Mg2TeO5 [C2/c] was studied in HSE06 hybrid DFT (remark: doubtful: it includes the strain energy of another functional's geometry), where its formation energy equals -2.02 eV per atom.

Within rMS-RPBEl, HfMo3S6Te2 [P3m1] (remark: doubtful: it includes the strain energy of another functional's geometry) is found to have a formation energy of -0.69 eV per atom.